Simulation summary

Crystal & Symmetry & System & Functional & Result \\
\hline
SrIn$_{2}$Ag$_{3}$ & P6/mmm, No. 191 & - & SCAN & electronic DOS in a window of about ±0.2 eV centered on the Fermi energy 0.424 states/eV per atom \\
Ca$_{2}$Sn$_{3}$Al & Cm, No. 8 & on the lattice of Ca2Ga3Al & HSE12 & electronic DOS in a window of about ±0.2 eV centered on the Fermi energy 0.347 states/eV per atom \\
Sc$_{2}$SiS & R$\bar{3}$m, No. 166 & - & WC & electronic DOS in a window of about ±0.2 eV centered on the Fermi energy 0.325 states/eV per atom; average Fermi velocity 4.246 10⁵ m/s \\
Pd$_{2}$CuSn$_{4}$ & R$\bar{3}$m, No. 166 & at 1 GPa & HISS & electronic DOS in a window of about ±0.2 eV centered on the Fermi energy 0.269 states/eV per atom \\
Ge$_{3}$Si$_{2}$C & P3m1, No. 156 & +1% biaxial strain in the (10-10) plane, other dimensions held & SCAN & electronic DOS in a window of about ±0.2 eV centered on the Fermi energy 0.068 states/eV per atom \\
ScWO$_{4}$ & Cmmm, No. 65 & - & PBEsol & electronic DOS in a window of about ±0.2 eV centered on the Fermi energy 0.341 states/eV per atom; polycrystalline shear modulus in the Voigt-Reuss-Hill approximation 88.22 GPa; aggregate Young's modulus Y (VRH) 232.7 GPa; polycrystalline Poisson's ratio ν (Hill average) 0.319; longitudinal sound speed in the polycrystalline material 6.857 km s⁻¹; S-wave velocity of the polycrystalline material 3.538 km s⁻¹ \\
BaAgAuGa$_{2}$ & Imm2, No. 44 & - & HSE06 & electronic DOS in a window of about ±0.2 eV centered on the Fermi energy 0.309 states/eV per atom \\
MnIr$_{2}$ & Cmmm, No. 65 & +1.2% uniaxial strain along [010] & PBEsol & electronic DOS in a window of about ±0.2 eV centered on the Fermi energy 1.006 states/eV per atom; spin polarization near E$_{F}$ 18.99 %; maximum site-projected spin moment 2.386 μB; strain-induced change in total energy 1.269 meV per atom \\
AuSnSb & P3m1 & at 3 GPa & r2SCAN & electronic DOS in a window of about ±0.2 eV centered on the Fermi energy 0.409 states/eV per atom; average Fermi velocity 11.86 10⁵ m/s \\
ScCdAu$_{4}$ & F$\bar{4}$3m, No. 216 & - & HSE06 & electronic DOS in a window of about ±0.2 eV centered on the Fermi energy 0.541 states/eV per atom \\
Hf4ZrCu & P4/mmm & - & LDA & electronic DOS in a window of about ±0.2 eV centered on the Fermi energy 1.037 states/eV per atom \\
AlB$_{4}$N$_{4}$P & R3m, No. 160 & +2.4% shear strain between [11-20] and [1-100] & rVV10 & electronic DOS in a window of about ±0.2 eV centered on the Fermi energy 0.024 states/eV per atom \\
ZrSi2 & Cmcm & - & WC & electronic DOS in a window of about ±0.2 eV centered on the Fermi energy 0.260 states/eV per atom \\
D022 TaPd$_{3}$ & I4/mmm, No. 139 & - & HSE06 & electronic DOS in a window of about ±0.2 eV centered on the Fermi energy 0.271 states/eV per atom; average Fermi velocity 6.860 10⁵ m/s \\
Sc2MoB6 & P6/mmm & - & OFR2 & electronic DOS in a window of about ±0.2 eV centered on the Fermi energy 0.156 states/eV per atom \\
La$_{2}$Ag$_{2}$O$_{5}$ & C2/m, No. 12 & at 8 GPa & rev-vdW-DF2 & electronic DOS in a window of about ±0.2 eV centered on the Fermi energy 0.277 states/eV per atom \\
HfAuCu$_{4}$ & F$\bar{4}$3m, No. 216 & at 8 GPa & PBEsol & electronic DOS in a window of about ±0.2 eV centered on the Fermi energy 0.524 states/eV per atom \\
CuInAg & P2$_{1}$/m, No. 11 & - & PBEsol & electronic DOS in a window of about ±0.2 eV centered on the Fermi energy 0.255 states/eV per atom; Drude plasma energy ħω_p averaged over directions 7.973 eV; direction-averaged resistivity scaling figure of merit (ρ$_{0λ}$) 9.849 10⁻¹⁶ Ω m² \\
Ca2ZnNSb & P4/mmm & - & r2SCAN & electronic DOS in a window of about ±0.2 eV centered on the Fermi energy 0.092 states/eV per atom \\
CsCdBi & P4/nmm, No. 129 & - & r2SCAN & electronic DOS in a window of about ±0.2 eV centered on the Fermi energy 0.098 states/eV per atom \\
RuPtO$_{4}$ & Cmmm, No. 65 & +2.4% biaxial strain in the (001) plane, other dimensions held & PBEsol & electronic DOS in a window of about ±0.2 eV centered on the Fermi energy 0.672 states/eV per atom; strain-induced change in total energy 19.61 meV per atom; mean biaxial stress (tension positive) 11.61 GPa \\
Co2ZrGe2 & I4/mmm & +1.6% biaxial strain in the (110) plane, other dimensions held & r²SCAN-L & electronic DOS in a window of about ±0.2 eV centered on the Fermi energy 0.636 states/eV per atom \\
In$_{2}$S & Cmcm, No. 63 & - & BEEF-vdW & electronic DOS in a window of about ±0.2 eV centered on the Fermi energy 0.242 states/eV per atom \\
TiPtAuAg & I$\bar{4}$m2, No. 119 & - & AM05 & electronic DOS in a window of about ±0.2 eV centered on the Fermi energy 0.984 states/eV per atom; average Fermi velocity 1.606 10⁵ m/s \\
Ba$_{3}$MgO & Pm$\bar{3}$m, No. 221 & +2% biaxial strain in the (001) plane, other dimensions held & SCAN & electronic DOS in a window of about ±0.2 eV centered on the Fermi energy 0.912 states/eV per atom; strain-induced change in total energy 3.993 meV per atom; mean biaxial stress (tension positive) 1.054 GPa \\
YZr2N3 & P-3m1 & - & HSE06 & electronic DOS in a window of about ±0.2 eV centered on the Fermi energy 0.230 states/eV per atom \\
ordered YSb$_{0.2}$P$_{0.8}$ & Immm, No. 71 & - & r²SCAN+rVV10+SOC & electronic DOS in a window of about ±0.2 eV centered on the Fermi energy 0.100 states/eV per atom \\
AuSb & P63/mmc & - & LDA (VWN) & electronic DOS in a window of about ±0.2 eV centered on the Fermi energy 0.401 states/eV per atom; average Fermi velocity 8.509 10⁵ m/s \\
YTi2Al6 & P6/mmm & on the lattice of YSc2Al6 & r²SCAN+SOC & electronic DOS in a window of about ±0.2 eV centered on the Fermi energy 0.489 states/eV per atom \\
ZrCu$_{5}$P & P4/mmm, No. 123 & - & WC & electronic DOS in a window of about ±0.2 eV centered on the Fermi energy 0.680 states/eV per atom \\
SrTiPt$_{2}$Ga & I$\bar{4}$m2, No. 119 & -1.5% biaxial strain in the (001) plane, other dimensions held & PBEsol & electronic DOS in a window of about ±0.2 eV centered on the Fermi energy 0.960 states/eV per atom; strain-induced change in total energy 6.358 meV per atom; mean biaxial stress (tension positive) -3.648 GPa \\
Zr$_{6}$AlC & R$\bar{3}$, No. 148 & on the lattice of Zr6AlO & r2SCAN & electronic DOS in a window of about ±0.2 eV centered on the Fermi energy 0.927 states/eV per atom \\